DFT results

r2SCAN+D3(BJ) predicts that a Ga-on-In substitution (site 3 of 5) in AlIn5N5As (space group P1) (1 in every 10 substituted) has a substitution energy of -0.04 eV.